Computed values

Calculations on Ag2F8InSr (space group P-1) with r²SCAN (remark: has imaginary modes) yield a largest imaginary phonon frequency of -85 cm^-1.
With r²SCAN+rVV10, we obtain for LaSbTe (space group P4/nmm) (remark: has imaginary modes) a largest imaginary phonon frequency of -68 cm^-1.
With r²SCAN, we obtain for Ni2Ta (space group I4/mmm) (remark: has imaginary modes) a largest imaginary phonon frequency of -10 cm^-1 and a max. phonon frequency of 270 cm^-1.
Calculations on CaFeN3 (space group Cmcm) with r²SCAN (remark: has imaginary modes) yield a largest imaginary phonon frequency of -165 cm^-1.
Calculations on BaSrTiS4 (space group P21/m) with r²SCAN+rVV10 (remark: has imaginary modes) yield a largest imaginary phonon frequency of -20 cm^-1, a max. phonon frequency of 505 cm^-1 and a maximum longitudinal phonon frequency at the Gamma point of 505 cm^-1.
Calculations on cubic inverse perovskite Ca3OSi with r²SCAN (remark: has imaginary modes) yield a largest imaginary phonon frequency of -38 cm^-1.
Calculations on Ba8O24Ti7Zr (space group I4mm) with r²SCAN (remark: has imaginary modes) yield a largest imaginary phonon frequency of -181 cm^-1 and a max. phonon frequency of 801 cm^-1.
With r²SCAN, we obtain for Ag2F8ScSr (space group P-1) (remark: has imaginary modes) a largest imaginary phonon frequency of -108 cm^-1.